Computed values

[rev-vdW-DF2] Si2Cl6 adsorbed on Si-terminated TiSi2(111) (Strukturbericht C54) (remark: this method missed its lab check): adsorption energy, with more negative values meaning stronger binding = -0.49 eV, formation energy relative to HCl(g), SiH4(g) and H2(g) = -5.24 eV
[ωB97M-V//r2SCAN+rVV10] atomic F adsorbed on fluorinated monoclinic HfO2(-111), with 18.3 F per nm², coverage 0.76 per nm² (remark: not checked against measurements; the surface is metastable, as it has a lower form; a bond of the surface opens): Ead (negative values indicate attraction to the surface) = -1.54 eV, energy of adsorption from half an isolated F2 molecule = -0.72 eV
[RPBE-D3//r2SCAN+rVV10] SiMe3F adsorbed on α-cristobalite SiO2(101) with 4.9 single silanols per nm², coverage 0.61 per nm², intact (remark: the same calculation in r2SCAN+rVV10 missed its lab check): Ead (negative values indicate attraction to the surface) = -0.49 eV
[RPBE-D3//r2SCAN+rVV10] 1,4-di-tert-butyl-1,4-diazabutadiene adsorbed on hydroxylated α-Al2O3(0001), with 15.3 bridging OH per nm², coverage 0.73 per nm², intact (remark: not checked against measurements): Ead (negative values indicate attraction to the surface) = -0.96 eV